First-principles data

With r²SCAN, we obtain for Ba4Pd2Au (I-42d) a mean atoms-in-molecules (AIM) charge on Ba of 1.12 e, a mean atoms-in-molecules (AIM) charge on Pd of -1.55 e and a mean atoms-in-molecules (AIM) charge on Au of -1.38 e.
With r²SCAN, we obtain for monoclinic SrSnO3 (C2/m, No. 12) a mean atoms-in-molecules (AIM) charge on Sr of 1.61 e, a mean atoms-in-molecules (AIM) charge on Sn of 2.52 e and a mean atoms-in-molecules (AIM) charge on O of -1.38 e.
With r2SCAN+rVV10, we obtain for triclinic C15H13MnNO5 (P-1, No. 2) a mean atoms-in-molecules (AIM) charge on N of -0.73 e, a mean atoms-in-molecules (AIM) charge on H of 0.07 e, a mean atoms-in-molecules (AIM) charge on Mn of 1.63 e, a mean atoms-in-molecules (AIM) charge on C of 0.27 e and a mean atoms-in-molecules (AIM) charge on O of -1.18 e.
With r²SCAN, we obtain for AgSc(SeO4)2 (R-3) a mean atoms-in-molecules (AIM) charge on Ag of 0.78 e, a mean atoms-in-molecules (AIM) charge on Sc of 2.21 e, a mean atoms-in-molecules (AIM) charge on Se of 3.00 e and a mean atoms-in-molecules (AIM) charge on O of -1.12 e.